Computed values

amorphous Ta0.38Si0.37Y0.25O1.28N0.52 | HSE06 (remark: a learned potential made the glass) | calculated band gap including tail states 3.78 eV